Calculated properties

crystal; space group; system; method; remark; result
amorphous In-Ga mixed oxide with a molar In-to-Ga ratio of 1:2; -; Ga atom (bonded to 4 O at 1.78 to 1.90 Å), defect-free, melt-quenched sample 3; r²SCAN with semicore states; "such values missed their lab check; a learned potential made the glass"; gallium-71 quadrupolar coupling C_Q -30.0 MHz
baddeleyite (zirconia); -; Ba_Zr, N↑ − N↓ equivalent to 1 μB at q = +1 and 0 μB at q = 0; HISS; "the same atoms are lower as another defect; this method missed its lab check"; "(+1/0) charge transition level above the VBM 1.21 eV; (+1/0) charge transition level below the CBM 4.93 eV"
the gas-phase protolysis Ru(CH2CHCH2)2(cod) + HI → Ru(CH2CHCH2)(cod)I + CH3CHCH2; -; cod: 1,5-cyclooctadiene; transition-state theory with Eckart tunneling on ωB97M-V//ωB97X-D3(BJ); this method missed its lab check on rates; "log10(k∞/k_coll) at 100 °C -9.8; log10(k∞/k_coll) at 200 °C -8.7; log10(k∞/k_coll) at 300 °C -7.9; log10(k∞/k_coll) at 400 °C -7.4"
amorphous In2O3; -; "In atom (with a share of the trapped electrons; neighbours O at 2.03, 2.18 and 2.26 Å; nearest metal In at 2.77 Å; 2.91 Å from the defect) at interstitial H (charge -1; as a hydroxyl; nearest metals In at 2.7 Å, In at 2.8 Å, In at 2.9 Å, In at 3.2 Å and In at 3.7 Å)"; HSE06 ΔSCF on r²SCAN geometries; "not checked against measurements; a learned potential made the glass; metals trap two of the electrons, and in HSE06 such forms are almost never as stable as charge +1; without the cell's charged background, about 0.2 eV higher per unit of positive charge"; indium 3d core-level binding energy minus its mean value in the film without defects 0.18 eV
non-crystalline LaAlO3; -; reaction Al-O + H2 → Al-H + H-O of one molecule with one Al-O bond, single typical site, bond length 1.78 Å, target Al coordination: 4 O, leaving O coordination: 2 Al and 1 La, angles to the bond at O: 114°, 122°; r²SCAN+rVV10; "this method missed its lab check on reaction energies; a learned potential made the glass; other bonds change too; the search is unsure in glasses with a metal"; "reaction Gibbs energy at 25 °C and 1 bar partial pressure of each gas 2.17 eV; reaction Gibbs energy at 400 °C and 1 bar partial pressure of each gas 2.66 eV; reaction Gibbs energy at 900 °C and 1 bar partial pressure of each gas 3.32 eV"
orthorhombic dimolybdenum carbide (Mo2C); Pbcn; Rh_Mo; PBEsol on r²SCAN geometries; not checked against measurements; dissolution energy of Rh with elemental bulk Rh and Mo as reference states 0.99 eV
a single Pt adatom at an A step (with a square microfacet) of Ru(0001); -; -; r²SCAN+rVV10; the slab's magnetism may be an artefact; step attachment energy at the ascending step edge, relative to the terrace (negative if bound to the step) -1.197 eV
isolated Au adatom at the A-type step (square microfacet) of Pt(111); -; -; RPBE; the same calculation in r2SCAN+rVV10 missed its lab check on barriers; "terrace migration energy for hopping, upper terrace 0.144 eV; Ea for hopping along the step foot 0.434 eV; step-descent barrier by hopping, from the upper step edge 0.139 eV; saddle-point energy for hopping down the step relative to the terrace-diffusion saddle point -0.238 eV; step-descent barrier by exchange, from the upper step edge 0.639 eV; Schwoebel barrier for exchange at the step edge (descent saddle less terrace saddle) 0.262 eV"
Ca-doped rock-salt BaO (4 Ca replacing Ba in 16 formula units); -; single SQS, zero stress, space group P1; HSE06 on r²SCAN+rVV10 geometries; not checked against measurements; calculated VBM–CBM gap 3.56 eV
reaction SiH2I2* → SiH2I* + I* on Si-terminated PtSi(011) (axes b < a < c) precovered with 5.1 F per nm²; -; lateral cell area: 1.58 nm²; harmonic transition-state theory on RPBE//rev-vdW-DF2; "the barrier may be too high, as the path starts above the reactants' lowest state; the surface itself rearranges; the layer rearranges into a higher form than its reference, and a lower one may exist"; "300 °C reverse rate constant per site at unit coverages, log10(k/s⁻¹) 9.7; log10 of the unblocked reaction probability per gas-surface encounter at 300 °C (no blocking by the layer) -19.9"
bare ZnO(10-10) in the wurtzite structure; -; ordered monolayer of the alcohol C12H26O (R-OH → RO* + H*, R = dodecyl, H* on a surface anion), 3.98 molecules/nm², 2 per cell; BEEF-vdW on rev-vdW-DF2 geometries; "not checked against measurements; protons moved, so the layer isn't quite the equation's product"; ΔE_rxn per molecule (vs uncoated surface + gas, negative if favourable) -1.89 eV
CH3 adsorbed on Al-terminated Al3Ta(110) precovered with 17.2 Al per nm²; -; 1.4 nm² cell; rev-vdW-DF2; the surface itself rearranges; "q_ads (Bader) -0.72 e; Δφ on adsorption 0.06 eV; highest harmonic vibrational frequency of the adsorbate 3002 cm⁻¹"
NF3 adsorbed at the a-HfO2 surface with an F density of 6.7 per nm²; -; intact molecule, surface coverage 0.84 nm^-2; ωB97M-V//r²SCAN+rVV10; "not checked against measurements; one small patch, and a learned potential made the glass; the surface is metastable, as it has a lower form; at best metastable, as a reacted form is lower in r2SCAN+rVV10"; adsorption energy E_ads (negative = exothermic) -0.52 eV
zinc-blende AlAs; F-43m; vacancy of Al, net spin 3 μB at charge 0 and 2 μB at charge -1; hybrid DFT (HSE06); "the spin is unsure; the carrier changes its orbital on the way; such barriers missed their lab check, and real ones can be far lower"; "Marcus barrier height for electron trapping at the defect with charge 0 1.03 eV; Marcus hole-capture barrier, q = -1 0.18 eV"
diffusion of the pair of substitutional Ge and a vacancy on Al sites along the Σ5 (210)[001] symmetric tilt grain boundary in L12 Al3Sc; -; -; DFT-PBEsol; not checked against measurements; segregation energy relative to the same defect in bulk Al3Sc (negative = favourable) -1.27 eV
α-Al2O3(0001) with mixed termination after chlorination, 5.1 terminal Cl and 5.1 bridging OH per square nanometre; -; "O atom (in C4H10AlO; bonded to C and Al, and to Al of the surface) of the adsorbed product of the step O-H* + AlMe2(OiPr) → O-AlMe(OiPr)* + CH4, adsorption density 0.73 nm⁻²"; PBEsol ΔSCF on r²SCAN+rVV10 geometries; "not checked against measurements; the product may have lower forms"; O 1s XPS chemical shift vs. the O atom bonded to C and Al in gas-phase dimethylaluminium isopropoxide (DMAI) 1.74 eV
gas-phase dissociation Te(NHMe)(NEtMe)⁺ → Te(NEtMe)⁺ + NHMe; -; -; ωB97M-V//ωB97X-D3(BJ); "not checked against measurements; a ground state's spin is unsure; spin-contaminated; the ion is at best metastable"; dissociation energy at 0 K 2.29 eV
cubic diamond (carbon); -; N_C-Si_C pair, charge 0, spin 1/2, about Cs symmetry, nucleus: C with 4 C at 1.53 to 1.54 Å, 3.72 Å from the atom with the most spin, mean of 2 alike; r²SCAN on HSE06 geometries; -; Voronoi atomic spin population ρ 0.011 electrons
a shorted capacitor of polar (Pca21) Hf0.5Zr0.5O2 (001) between W(110) electrodes; -; 8 cation planes thick, ordered alloy, bcc W strained to fit the film, abrupt single-domain model, polarization counted from cubic fluorite, polarized from bottom to top, with one added H atom between cation planes 4 and 5 from the bottom, one per 79 Å², neutral cell, planes counted from the interface that the polarization points away from; r²SCAN+rVV10; not checked against measurements; "layer-averaged cation Bader charge (cation layer 1) 2.43 e; layer-averaged cation Bader charge (cation layer 2) 2.67 e; layer-averaged cation Bader charge (cation layer 3) 2.67 e; layer-averaged cation Bader charge (cation layer 4) 2.67 e; layer-averaged cation Bader charge (cation layer 5) 2.66 e; layer-averaged cation Bader charge (cation layer 6) 2.67 e"
otherwise clean GaN(10-10) surface; -; "reaction Ga(CH3)3(g) + NH2* → NH(Ga(CH3)2)* + CH4(g) (exchange with a surface group; the two bonds swap partners) at a surface Ga atom, co-adsorbed H on an adjacent N, slab supercell with 1.32 nm² surface area per side"; rev-vdW-DF2//r²SCAN+rVV10; "not checked against measurements; a higher saddle may lie on the way; the saddle covers only a later part of the step"; "forward barrier from the beginning of the reaction path 1.46 eV; ETS − E(separated reactants) -1.20 eV"
As substituting for Si at the coincidence interface of Si-terminated CoSi2(111) with bcc Ta(110); -; most stable site, one solute atom per 1.22 nm², matched at 5:8 surface cells, rotated by 24.7°, Ta strained by 0.5% and -1.5%; DFT (r2SCAN); an idealized interface, with no sites tried inside the Ta; "minimum As-Co distance from the solute 2.25 angstrom; minimum As-Ta distance from the solute 2.51 angstrom; minimum As-Si distance from the solute 2.69 angstrom; Q_Bader(As solute) -0.73 e; Voronoi volume VV of solute As 14.0 Å³"
one adsorbed Fe atom on an W(211) substrate; -; -; DFT-PBEsol; -; "adatom–W bond length (shortest) at the most stable site 2.36 angstrom; had at the global-minimum site (zero at the clean surface's outermost atom) 1.02 angstrom; Bader charge at the most stable site -0.13 e; adatom local spin magnetic moment, magnitude, by Hirshfeld analysis at the energetically most favorable site 2.43 μ_B"
diffusion of subsurface N toward the Al-terminated RuAl(100) surface; -; least tightly bound of 4 adsorbed N per cell (5.6 per nm²), returning to its most stable surface site from its most stable site up to 2.15 Å below, with the others kept on the surface; r²SCAN+rVV10 on rescaled rev-vdW-DF2 geometries; "not checked against measurements; metastable, as a structure with another adatom moved lies lower; the saddle leads to a state with another adatom moved; not the effective barrier, as the route passes a lower minimum that would trap the atom"; transition-state energy relative to the initial state, excluding zero-point energy 0.42 eV
tetragonal niobium phosphide (NbP); I4_1md; substrate-free layer, 0.67 nm thick, parallel to the (100) plane, thickness: 4 atomic layers, top-side adsorbate: ordered O at 2.6 atoms/nm², temperature: 300 K, transport direction: [010]; RPBE on rescaled r²SCAN geometries; "not checked against measurements; functionals differ widely on its moments"; "ballistic conductance per unit width at E − EF = -0.2 eV 3.25 G₀/nm; ballistic conductance per unit width at E − EF = -0.1 eV 2.52 G₀/nm; ballistic conductance per unit width at E − EF = +0.1 eV 2.58 G₀/nm; ballistic conductance per unit width at E − EF = +0.2 eV 3.24 G₀/nm"